With DD-RSH-CAM, we obtain for Re_Al in Al3InP4 (P-43m) (alloy with an ordered atomic arrangement) a d_min(Re–P), q = +2 of 2.30 Å, a Re off-site displacement, q = +2 of 0.02 Å, a d_min(Re–P), q = +1 of 2.31 Å, a Re off-site displacement, q = +1 of 0.01 Å, a d_min(Re–P), q = 0 of 2.31 Å and a Re off-site displacement, q = 0 of 0.01 Å.